DFT results

We ran WC on PuZn₂ (P6/mmm) and found that its electronic density of states near the Fermi level (within about 0.2 eV) is 1.624 states/eV per atom, its average vF is 1.504 10⁵ m/s, its spin polarization P close to the Fermi level is 70.83 % and its highest spin moment of any atom is 4.903 μ_B.
When VF4 (P21/c) (no spin) is calculated with rev-vdW-DF2, the energy relative to the ferromagnetically initialized configuration is 229.3 meV per V atom.
When LaCr₄Se₈ (R-3m) (FM state) is calculated with r2SCAN, the net magnetization is 0.85 μB/atom.
We ran r2SCAN+SOC on Y₂GaAl₄Si (Amm2) (+0.75% isotropic strain within the (001) plane) and found that its electronic density of states near the Fermi level (within about 0.2 eV) is 0.227 states/eV per atom.
We ran r2SCAN on CuSiNS (R3m) and found that its mean atomic volume is 19.5 Å3/atom.
When PdNiCuSn (Pmmm) is calculated with PBEsol, the electronic density of states near the Fermi level (within about 0.2 eV) is 0.433 states/eV per atom, the average vF is 5.860 10⁵ m/s, the G_Hill is 59.89 GPa, the polycrystalline Young's modulus (Hill) is 160.7 GPa, the ν (Hill average) is 0.341 and the longitudinal wave velocity of the polycrystalline aggregate is 4.905 km/s.
When CoNiIn₂ (P3m1) is calculated with rSCAN (remark: doubtful: it relaxed to a cell whose proportions differ from the given one's by over 8%), the theoretical bandgap is 0.00 eV.
When Nb₅WSi₄ (P4/mmm) is calculated with PET-OMat-S (machine-learned potential), the G_Hill is 23.89 GPa, the polycrystalline Young's modulus (Hill) is 68.55 GPa, the C11 is 227.5 GPa, the C12 is 168.7 GPa, the C13 is 124.2 GPa and the C33 is 287.4 GPa.
We ran SOGGA11 on CrVMoN3 (P3m1) (remark: doubtful) and found that its electronic density of states near the Fermi level (within about 0.2 eV) is 0.640 states/eV per atom, its spin polarization P close to the Fermi level is -6.25 % and its highest spin moment of any atom is 2.093 μ_B.
When ordered W₀.₅Mo₀.₅ (Fd-3m) is calculated with PBEsol, the ν (Hill average) is 0.297, the longitudinal wave velocity of the polycrystalline aggregate is 5.732 km/s, the aggregate shear-wave velocity VS is 3.082 km/s and the θD from elastic constants is 410.8 K.
When FeGeAl (I4mm) is calculated with PET-OMat-S (machine-learned potential), the ΔEf is -0.16 eV/atom.
When NaMnSnO₄ (Cmcm) is calculated with r2SCAN, the net magnetization is 0.57 μB/atom.